compound & space group & system & functional & remark & result \\
\hline
PdAg4Sn(010) surface & C2/m & 8.5 Å film & r2SCAN meta-GGA & - & DOS within ~0.2 eV of EF 0.286 states/eV per atom \\
RuCo2PtAl4 & - & thin film exposing the (11-20) face, about 8 Å thick ({110} on the underlying cubic axes), with Si for the outermost Al & r2SCAN meta-GGA & - & DOS within ~0.2 eV of EF 0.358 states/eV per atom; spin polarization near the Fermi level 8.58 %; maximum site-projected spin moment 1.412 μB \\
TaMn(110) surface & Pm-3m & 6.4 Å film & r2SCAN+SOC & - & DOS within ~0.2 eV of EF 0.777 states/eV per atom; maximum site-projected spin moment 2.735 μB; largest magnitude of the atomic orbital moment μL 0.075 μB \\
TaNiSi(11-20) surface & R-3m & 5.8 Å film & DFT (PBEsol) & - & DOS within ~0.2 eV of EF 0.782 states/eV per atom \\
CuSn2 & Fm-3m & (111) surface, 18.5 Å film & HSE06 hybrid DFT & - & DOS within ~0.2 eV of EF 0.377 states/eV per atom \\
Au2GeSb & R-3m & - & HSE06 hybrid DFT & - & DOS within ~0.2 eV of EF 0.365 states/eV per atom; mean Fermi velocity ⟨vF⟩ 11.80 10⁵ m/s \\
Zr2TiN(11-20) surface & P6_3/mmc & 4.8 Å film & HISS & - & DOS within ~0.2 eV of EF 0.542 states/eV per atom \\
ScZr2Co(100) surface & Pnma & 6.2 Å film & DFT-LDA & - & DOS within ~0.2 eV of EF 1.451 states/eV per atom \\
chromium nitride(11-20) surface & P6_3/mmc & 4.0 Å film & DFT (PBEsol) & - & DOS within ~0.2 eV of EF 0.777 states/eV per atom \\
LaIrAl2 & Cmcm & - & r2SCAN meta-GGA & - & DOS within ~0.2 eV of EF 0.665 states/eV per atom \\
La3Ni3Ge2(010) surface & Cmcm & 10.3 Å film & BEEF-vdW & - & DOS within ~0.2 eV of EF 0.770 states/eV per atom \\
La4In2O & I4/mmm & - & r2SCAN meta-GGA & - & DOS within ~0.2 eV of EF 0.592 states/eV per atom \\
MgIrGe(100) surface & P4/nmm & 8.2 Å film & r2SCAN meta-GGA & - & DOS within ~0.2 eV of EF 0.387 states/eV per atom \\
NiAgCu2Al6(010) surface & Cm & 6.2 Å film & optPBE-vdW & doubtful & DOS within ~0.2 eV of EF 0.333 states/eV per atom \\
Ir2Rh3 & P21/m & - & r2SCAN+SOC & - & DOS within ~0.2 eV of EF 1.092 states/eV per atom \\
hafnium diantimonide(010) surface & Pnnm & 3.7 Å film & HSE06 hybrid DFT & doubtful & DOS within ~0.2 eV of EF 0.564 states/eV per atom \\
La2Au4Ag3 & - & (001) film, about 7 Å thick (on the ordered crystal's own axes), with Pt for the outermost Au & DFT-LDA & doubtful & DOS within ~0.2 eV of EF 0.515 states/eV per atom \\
CuIn & I4/m & (100) surface, 4.7 Å film & r2SCAN meta-GGA & - & DOS within ~0.2 eV of EF 0.407 states/eV per atom \\
Pd8SbTe2(100) surface & C2/m & 21.4 Å film & r2SCAN meta-GGA & - & DOS within ~0.2 eV of EF 0.415 states/eV per atom \\
LaZn3Si(100) surface & I4mm & 6.2 Å film & r2SCAN meta-GGA & - & DOS within ~0.2 eV of EF 0.440 states/eV per atom \\
PdNi4Cu4 & I4/mmm & (110) surface, 10.7 Å film & DFT (PBEsol) & - & DOS within ~0.2 eV of EF 1.384 states/eV per atom; spin polarization near the Fermi level -59.81 %; maximum site-projected spin moment 0.541 μB \\
Pt2SnBi & - & thin film exposing the (001) face, about 15 Å thick ({10-10} on the underlying hexagonal axes) & r2SCAN meta-GGA & doubtful & DOS within ~0.2 eV of EF 0.422 states/eV per atom \\
NbW2Mo & Immm & (010) surface, 4.5 Å film & HSE06 hybrid DFT & - & DOS within ~0.2 eV of EF 0.851 states/eV per atom \\
NbW4Mo5 & P4/mmm & (101) surface, 9.3 Å film & mTASK & - & DOS within ~0.2 eV of EF 0.681 states/eV per atom \\